OFR2 gives the iron cobalt boride FeCo3B4 (No. 6) (-2.25% uniaxial strain parallel to [010]) a density of electronic states g(E) within roughly 0.2 eV on either side of the Fermi level of 0.437 states/eV per atom, a spin polarisation in the vicinity of the Fermi level of -40.56 % and a largest single-site spin moment (m_max) of 1.123 μ_B.